Calculated properties

scalar-relativistic r²SCAN gives a two-atom system of uncharged H and Re in free space (lowest-energy electronic state found) an energy of the second-lowest electron configuration found relative to the lowest at r = 1.3 Å of 0.48 eV and an energy of the second-lowest electron configuration found relative to the lowest at r = 1.4 Å of 0.46 eV.
scalar-relativistic r²SCAN predicts that an isolated pair of neutral Ti and Ag atoms (lowest electronic state found) has an energy of the second-lowest electron configuration found relative to the lowest at r = 1.1 Å of 0.31 eV, an energy of the second-lowest electron configuration found relative to the lowest at r = 1.2 Å of 0.15 eV, an energy of the second-lowest electron configuration found relative to the lowest at r = 1.3 Å of 0.06 eV, an energy of the second-lowest electron configuration found relative to the lowest at r = 1.4 Å of 0.18 eV, an energy of the second-lowest electron configuration found relative to the lowest at r = 1.5 Å of 0.23 eV and an energy of the second-lowest electron configuration found relative to the lowest at r = 1.6 Å of 0.04 eV.